First-principles data

Nb2V3Mo2 (No. 166) | DFT-PBEsol | electronic DOS in a window of about ±0.2 eV centered on the Fermi energy 1.166 states/eV per atom
Y3AlC3 (No. 51), aluminum-site tin, 1/4 substitution | DFT-HSE06 | substitution energy -0.13 eV
MgCdCu2O4 (No. 65) | DFT-r2SCAN (remark: doubtful: the cell's symmetry or starting geometry may have kept it from a lower structure) | E_form -1.28 eV per atom
6H-BaFeO3 (No. 194), iron-site selenium (site 1 of 2), 1/6 substitution | MS1 | electronic DOS in a window of about ±0.4 eV centered on the Fermi energy 0.145 states/eV per atom | spin polarization ratio near the Fermi energy -11.46 % | total spin magnetic moment of the cell 19.94 μB | maximum local spin moment 3.890 μB